HISS predicts that Si on C's site near the interface of SiO2 on 4H-SiC(11-20) (6.8 Å into the 4H-SiC from interface 2, at a site bonded to 4 Si) (remark: one site in one model; the same calculation in HSE06 missed its lab check) has a transition level above valence band of 4H-SiC (+1/0) of 0.42 eV.